Calculated properties

Task: estimate the HLE17 result for SrSnF6 in Fm-3m.
Answer: calculated lowest direct band-gap energy E_dir 6.768 eV

Q: What does DD-r2SCANH give for barium sulfite in P21/m?
A: The calculated lowest direct band-gap energy E_dir is 7.509 eV.